Simulation summary

Q: What does binary-encounter-Bethe (BEB) theory on Hartree-Fock orbitals with an ωB97M-V threshold give for gaseous RuCl2Br (name: bromodichlororuthenium) (remark: not checked against measurements; Hartree-Fock's electronic state may differ from DFT's)?
A: The maximum of the total ionization cross section σ_ion(E) for electron collisions is 13.8 Å² and the electron ionization (EI) cross-section peak energy is 72 eV.

Q: What does binary-encounter-Bethe (BEB) theory on Hartree-Fock orbitals with an ωB97M-V threshold give for gaseous SnMe2 (name: dimethyltin) (remark: not checked against measurements)?
A: The maximum of the total ionization cross section σ_ion(E) for electron collisions is 10.8 Å² and the electron ionization (EI) cross-section peak energy is 60 eV.

Q: What does binary-encounter-Bethe (BEB) theory on Hartree-Fock orbitals with an ωB97M-V threshold give for gaseous MnBr(CO)2 (name: bromodicarbonylmanganese) (remark: not checked against measurements; Hartree-Fock's electronic state may differ from DFT's)?
A: The maximum of the total ionization cross section σ_ion(E) for electron collisions is 11.9 Å² and the electron ionization (EI) cross-section peak energy is 80 eV.

Q: What does binary-encounter-Bethe (BEB) theory on Hartree-Fock orbitals with an ωB97M-V threshold give for gaseous ZnCl2(OMe2) (name: dichloro(dimethyl ether)zinc) (remark: not checked against measurements)?
A: The maximum of the total ionization cross section σ_ion(E) for electron collisions is 15.7 Å² and the electron ionization (EI) cross-section peak energy is 78 eV.

Q: What does binary-encounter-Bethe (BEB) theory on Hartree-Fock orbitals with an ωB97M-V threshold give for gaseous TaF5(NH3) (name: amminepentafluorotantalum) (remark: not checked against measurements; Hartree-Fock's electronic state may differ from DFT's)?
A: The maximum of the total ionization cross section σ_ion(E) for electron collisions is 10.3 Å² and the electron ionization (EI) cross-section peak energy is 118 eV.

Q: What does binary-encounter-Bethe (BEB) theory on Hartree-Fock orbitals with an ωB97M-V threshold give for gaseous MoCl4(NCMe) (name: (acetonitrile)tetrachloromolybdenum) (remark: not checked against measurements; Hartree-Fock's electronic state may differ from DFT's)?
A: The maximum of the total ionization cross section σ_ion(E) for electron collisions is 22.5 Å² and the electron ionization (EI) cross-section peak energy is 74 eV.

Task: estimate the binary-encounter-Bethe (BEB) theory on Hartree-Fock orbitals with an ωB97M-V threshold result for gaseous SnH2(NMe2) (name: (dimethylamido)dihydridotin) (remark: not checked against measurements; its ionization threshold is unsure).
Answer: maximum of the total ionization cross section σ_ion(E) for electron collisions 12.7 Å² and electron ionization (EI) cross-section peak energy 67 eV

Q: What does binary-encounter-Bethe (BEB) theory on Hartree-Fock orbitals with an ωB97M-V threshold give for gaseous NH2Br (name: bromoamine) (remark: not checked against measurements)?
A: The maximum of the total ionization cross section σ_ion(E) for electron collisions is 6.57 Å² and the electron ionization (EI) cross-section peak energy is 69 eV.

Task: estimate the binary-encounter-Bethe (BEB) theory on Hartree-Fock orbitals with an ωB97M-V threshold result for gaseous Hf(NEt2)2 (name: bis(diethylamido)hafnium) (remark: not checked against measurements; Hartree-Fock's electronic state may differ from DFT's).
Answer: maximum of the total ionization cross section σ_ion(E) for electron collisions 31.3 Å² and electron ionization (EI) cross-section peak energy 71 eV

Task: estimate the binary-encounter-Bethe (BEB) theory on Hartree-Fock orbitals with an ωB97M-V threshold result for gaseous ZrF4(NHMe2) (name: (dimethylamine)tetrafluorozirconium) (remark: not checked against measurements; Hartree-Fock's electronic state may differ from DFT's).
Answer: maximum of the total ionization cross section σ_ion(E) for electron collisions 14.0 Å² and electron ionization (EI) cross-section peak energy 102 eV

Q: What does binary-encounter-Bethe (BEB) theory on Hartree-Fock orbitals with an ωB97M-V threshold give for gaseous WO2(OMe) (name: methoxodioxotungsten) (remark: not checked against measurements; Hartree-Fock's electronic state may differ from DFT's)?
A: The maximum of the total ionization cross section σ_ion(E) for electron collisions is 10.4 Å² and the electron ionization (EI) cross-section peak energy is 92 eV.

Task: estimate the binary-encounter-Bethe (BEB) theory on Hartree-Fock orbitals with an ωB97M-V threshold result for gaseous Sn(SiCl3)Cl3 (name: trichloro(trichlorosilyl)tin) (remark: not checked against measurements).
Answer: maximum of the total ionization cross section σ_ion(E) for electron collisions 22.7 Å² and electron ionization (EI) cross-section peak energy 70 eV

Task: estimate the binary-encounter-Bethe (BEB) theory on Hartree-Fock orbitals with an ωB97M-V threshold result for gaseous Si(OtBu)2 (name: bis(tert-butoxo)silicon) (remark: not checked against measurements).
Answer: maximum of the total ionization cross section σ_ion(E) for electron collisions 26.2 Å² and electron ionization (EI) cross-section peak energy 78 eV

Q: What does binary-encounter-Bethe (BEB) theory on Hartree-Fock orbitals with an ωB97M-V threshold give for gaseous PH(NMe2) (name: (dimethylamido)hydridophosphorus) (remark: not checked against measurements)?
A: The maximum of the total ionization cross section σ_ion(E) for electron collisions is 11.7 Å² and the electron ionization (EI) cross-section peak energy is 70 eV.

Q: What does binary-encounter-Bethe (BEB) theory on Hartree-Fock orbitals with an ωB97M-V threshold give for gaseous BH2(tBu) (name: (tert-butyl)borane) (remark: not checked against measurements)?
A: The maximum of the total ionization cross section σ_ion(E) for electron collisions is 13.3 Å² and the electron ionization (EI) cross-section peak energy is 74 eV.

Task: estimate the binary-encounter-Bethe (BEB) theory on Hartree-Fock orbitals with an ωB97M-V threshold result for gaseous Mo(cod)(CO)4 (name: tetracarbonyl(1,5-cyclooctadiene)molybdenum) (remark: not checked against measurements; Hartree-Fock's electronic state may differ from DFT's).
Answer: maximum of the total ionization cross section σ_ion(E) for electron collisions 33.8 Å² and electron ionization (EI) cross-section peak energy 82 eV